Simulation summary

r2SCAN+rVV10 run on cubic LiBC4N4 (P-43m), substitutional Zn impurity at the B site, site fraction 1/4 finished: ΔE_sub = 4.88 eV
DFT-PBEsol run on trigonal Ba3SrNb2O9 (barium strontium niobium oxide) (P-3m1), substitutional Au impurity at the Nb site, site fraction 1/4 (remark: doubtful: two programs disagree under PBEsol) finished: ΔE_sub = 10.10 eV
PET-OMAD-S (machine-learned potential) run on cubic Cr (Pm-3n), substitutional Al impurity (12-fold site), site fraction 1/32 finished: ΔE_sub = -0.31 eV
DFT-r2SCAN run on tetragonal AgInSe2, substitutional Ir impurity at the Ag site, site fraction 1/8 finished: ΔE_sub = 2.70 eV
MACE-MPA-0 (machine-learned potential) run on monoclinic Ru-Rh-Al compound Ru5Rh2Al7 (P2/m), substitutional Fe impurity at the Rh site, site fraction 1/4 finished: ΔE_sub = 1.66 eV
DFT-r2SCAN run on monoclinic In2Ga4P5Sb (Cm), substitutional Pb impurity at the Ga site (site 4 of 4), site fraction 1/12 finished: ΔE_sub = 1.92 eV
DFT-PBEsol run on orthorhombic KCaCl3 (potassium calcium chloride) (Cmcm), substitutional Sr impurity at the Ca site, site fraction 1/6 finished: ΔE_sub = -0.05 eV
OFR2 run on Zr6FeBi2 (P31m), Sb substituting for Bi, 1 in 6 (remark: doubtful: it includes the strain energy of another functional's geometry) finished: ΔE_sub = -0.86 eV
r2SCAN+rVV10 run on cubic Zr-Ti-Mo-Cu compound ZrTiMoCu (F-43m), substitutional Ta impurity at the Ti site, site fraction 1/8 finished: ΔE_sub = 0.30 eV
DFT-r2SCAN run on anti-K2NiF4-type Ca4Bi2O, substitutional Se impurity at the Bi site, site fraction 1/10 finished: ΔE_sub = -0.58 eV
r2SCAN+SOC run on Sr6In2NF (Fm-3m), Ga substituting for In, 1 in 8 (remark: doubtful: it includes the strain energy of another functional's geometry) finished: ΔE_sub = 0.56 eV
TPSS run on MnAl6 (Cmcm), Ge substituting for Mn, 1 in 6 (remark: doubtful: it includes the strain energy of another functional's geometry) finished: ΔE_sub = 2.76 eV
DFT-PBEsol run on trigonal Zn-Al compound Zn2Al7 (P-31m), substitutional Ni impurity at the Zn site, site fraction 1/6 finished: ΔE_sub = -0.85 eV
MACE-MPA-0 (machine-learned potential) run on NaLi2AsO4 (Pmn21), N substituting for O (site 2 of 3), 1 in 16 finished: ΔE_sub = 4.82 eV
optB88-vdW run on tetragonal InGa3P2Sb2 (P-4m2), substitutional Si impurity at the Ga site (next to 4 Sb), site fraction 1/12 (remark: doubtful) finished: ΔE_sub = 1.05 eV
DFT-PBEsol run on cubic Fe2AlGe (iron aluminum germanide) (Fm-3m), substitutional Zn impurity at the Fe site, site fraction 1/16 finished: ΔE_sub = 1.35 eV
DFT-r2SCAN run on triclinic SnSi5 (tin silicide) (P1), substitutional Ga impurity at the Si site (site 8 of 10), site fraction 1/30 finished: ΔE_sub = 0.25 eV
vdW-DF2 run on Mg5GaSn (P4/mmm), Hg substituting for Ga, 1 in 8 (remark: doubtful: it includes the strain energy of another functional's geometry) finished: ΔE_sub = 0.24 eV
DFT-r2SCAN run on BaCaCu2Si2 (P-3m1), Al substituting for Si, 1 in 8 (remark: doubtful) finished: ΔE_sub = 0.77 eV
r2SCAN+D3(BJ) run on triclinic NbMoS3Se (P1), substitutional Cl impurity at the Se site, site fraction 1/6 finished: ΔE_sub = -1.18 eV
DFT-PBEsol run on W3Mo5 (Pmm2), Nb substituting for Mo (site 3 of 5), 1 in 20 finished: ΔE_sub = -0.36 eV
DFT-HSE06 run on CsCl-type RuAl, substitutional vanadium impurity at the Ru site, site fraction 1/16 (remark: doubtful: it includes the strain energy of another functional's geometry) finished: ΔE_sub = 0.08 eV
DFT-r2SCAN run on Ti3B4 (C2/m), Au substituting for Ti (7-fold site), 1 in 15 finished: ΔE_sub = 2.98 eV
DFT-HSE06 run on chalcopyrite MgSiP2 (I-42d), Ca substituting for Mg, 1 in 10 (remark: doubtful: it includes the strain energy of another functional's geometry) finished: ΔE_sub = -0.22 eV
GAM run on tetragonal Sc-Zr-Zn compound ScZr5Zn4 (P4/mmm), substitutional Hg impurity at the Zn site (site 1 of 2), site fraction 1/16 (remark: doubtful: it includes the strain energy of another functional's geometry) finished: ΔE_sub = 0.94 eV
r2SCAN+SOC run on trigonal Ti4Ga2CN (P-3m1), substitutional vanadium impurity at the Ti site (next to 3 C), site fraction 1/16 (remark: doubtful: it includes the strain energy of another functional's geometry) finished: ΔE_sub = 0.51 eV
DFT-PBEsol run on Ca2Ni3As4 (P4mm), Pb substituting for As (5-fold site), 1 in 16 (remark: doubtful) finished: ΔE_sub = 1.50 eV
DFT-r2SCAN run on rhombohedral InGa7P8 (indium gallium phosphide) (R3m), substitutional Te impurity at the P site (site 3 of 8), site fraction 1/24 finished: ΔE_sub = 1.71 eV
MACE-MPA-0 (machine-learned potential) run on Zn7S4Se3 (R3m), Te substituting for Se (site 1 of 3), 1 in 9 finished: ΔE_sub = 0.81 eV
BLYP run on hexagonal Pt2B (platinum boride) (P6_3/mmc), substitutional Ru impurity at the Pt site, site fraction 1/16 (remark: doubtful: it includes the strain energy of another functional's geometry) finished: ΔE_sub = 0.48 eV
SevenNet-0 (machine-learned potential) run on cubic Pd-In compound Pd7In (Fm-3m), substitutional Pb impurity at the In site, site fraction 1/4 finished: ΔE_sub = 0.68 eV
DFT-HSE06 run on tetragonal GeSi4 (I4_1/a), substitutional P impurity at the Ge site, site fraction 1/8 finished: ΔE_sub = 0.50 eV